Calculated properties

formula  space group  theory  result
Ta₆MoOs intermetallic  I4/mmm, #139  r2SCAN meta-GGA  nearest neighbours (Ta–Mo) 2.77 Å; nearest neighbours (Ta–Os) 2.77 Å; nearest neighbours (Ta–Ta) 2.85 Å
Na₇Ga₂P₅ (sodium gallium phosphide)  P2₁/m, #11  r2SCAN meta-GGA  nearest neighbours (P–P) 2.29 Å; nearest neighbours (Ga–P) 2.43 Å; nearest neighbours (Na–P) 2.79 Å
CsK3O2  Pn-3m  r2SCAN+rVV10  nearest neighbours (Cs–O) 2.84 Å; nearest neighbours (K–O) 2.84 Å
RbNa3Zn2Sn2  Pm  r2SCAN meta-GGA  nearest neighbours (Zn–Sn) 2.58 Å; nearest neighbours (Na–Sn) 3.29 Å; nearest neighbours (Na–Na) 3.44 Å; nearest neighbours (Rb–Zn) 3.53 Å